DFT results

We ran MEAM (force field) on L10 FePt [P4/mmm] (remark: without LO-TO splitting) and found that its highest zone-center phonon is 224 cm⁻¹.

We ran DFT (PBEsol) on monoclinic Cd2 Mg1 O6 Zn3 [Cm] (uniaxial strain ∥ [001]: +1.5%) and found that its calculated band gap is 0.40 eV.

We ran DFT (PBEsol) on tetragonal Ag2 Ni1 Sn1 [P4/nmm] (+1% equibiaxial strain in (110)) and found that its volume is 16.3 Å³ per atom.

When CoNiSi4 [P4/mmm] (-2.25% uniaxial strain along [100]) is calculated with DFT (PBE), the lattice constant c is 5.448 Å, the density is 4.937 g/cm³, the mean distance to the nearest neighbour is 2.313 Å, the shortest distance from Si to its first shell of neighbours is 2.304 Å, the longest distance from Si to its first shell of neighbours is 2.810 Å and the mean transverse strain is 0.750 %.

We ran MACE-MPA-0 (machine-learned potential) on Hf2ZrTiO8 [Pmm2] (-2% biaxial strain in the (001) plane) and found that its energy relative to the unstrained cell is 4.852 meV/atom and its mean in-plane stress, positive in tension is -1.901 GPa.

We ran PET-OMat-S (machine-learned potential) on cubic C1 V1 [Fm3̄m] (using the TaC cell parameters) and found that its bulk modulus is 116 GPa.

When Cs2AgTlCl6 [P4/mmm] is calculated with SevenNet-0 (machine-learned potential), the lowest optical phonon at the zone centre (negative if imaginary) is 21.85 cm⁻¹.

We ran PET-OMAD-S (machine-learned potential) on rock-salt HfN [Fm-3m] and found that its bulk modulus is 264 GPa. When HfN (Fm-3m) is measured, the bulk modulus is 260 GPa.

We ran GFN1-xTB (tight binding) on GeSi5 [I-4m2] (-2.25% biaxial strain in the (001) plane) (remark: without LO-TO splitting) and found that its highest zone-center phonon is 456 cm⁻¹.

When rhombohedral Mg1 Mn4 S6 [R3̄] is calculated with DFT (PBE) (remark: doubtful: it includes the strain energy of another functional's geometry), the formation energy is -0.74 eV per atom.

When rhombohedral Bi1 Ga1 Se2 Te1 [R3m] is calculated with PET-OMAD-S+D3(BJ) (machine-learned potential), the elastic constant C11 is 60.13 GPa, the elastic constant C12 is 56.74 GPa, the elastic constant C13 is 36.93 GPa, the elastic constant C33 is 67.65 GPa and the elastic constant C44 is -3.98 GPa.

When HfZr3N4 [Pm-3m] is calculated with r2SCAN meta-GGA, the Poisson's ratio (Hill average) is 0.249, the longitudinal speed of sound in a polycrystal is 7.430 km/s, the transverse speed of sound in a polycrystal is 4.295 km/s and the elastic Debye temperature is 621.4 K.

When 8H-SiC (uniaxial strain ∥ [112̄0]: -1.5%) is calculated with optB86b-vdW, the calculated smallest direct gap is 2.817 eV. In the lab, unstrained SiC (3C, F-43m) shows a smallest direct gap of 6.0 eV (298 K).

When a freestanding sheet of Bi1 Sb1 Te3 is calculated with PET-OMAD-S (machine-learned potential), the lowest optical phonon at the zone centre (negative if imaginary) is 40.58 cm⁻¹.

We ran r2SCAN+SOC on tetragonal B1 N4 Sc2 Y1 [I4/mmm] (remark: doubtful: it includes the strain energy of another functional's geometry) and found that its formation energy is -1.14 eV per atom.

When monoclinic InSe [C2/m] (+3.6% biaxial strain in the (001) plane) is calculated with PBE+D3(BJ), the lowest optical phonon at the zone centre (negative if imaginary) is 39.52 cm⁻¹.

We ran DFT (PBE) on Cu12Sn2SiGe [Fmm2] and found that its density of states within about 0.4 eV of the Fermi level is 0.261 states/eV per atom.

When tetragonal Br1 Cl4 Li5 [I4/mmm] (under an applied pressure of 16 GPa) is calculated with PBE+D3(BJ), the electron effective mass is 0.41 electron masses.

We ran HSE03 on wurtzite MgTe and found that its calculated smallest direct gap is 3.081 eV. In experiments on it, the band gap is 3.49 eV (β, wurtzite, direct).

We ran revPBE on TaNbC2 [P-6m2] (-0.8% biaxial strain in the (0001) plane) and found that its density of states within about 0.2 eV of the Fermi level is 0.430 states/eV per atom, its mean Fermi velocity is 6.116 10⁵ m/s, its energy relative to the unstrained cell is 3.055 meV/atom and its mean in-plane stress, positive in tension is -4.512 GPa.

When trigonal Pt3 S2 Se4 [P3m1] (+1.5% equibiaxial strain in (0001)) is calculated with PBE+D3(BJ) (remark: doubtful), the density of states within about 0.2 eV of the Fermi level is 0.191 states/eV per atom.

We ran DFT (PBE) on Na2AgSn [P63/mmc] and found that its lowest optical phonon at the zone centre (negative if imaginary) is 31.22 cm⁻¹.

We ran r2SCAN meta-GGA on Al4PAs2Sb [Pmm2] and found that its calculated smallest direct gap is 1.130 eV.

When rhombohedral P2 Pb1 Si1 [R3m] is calculated with DFT-LDA, the calculated band gap is 0.29 eV.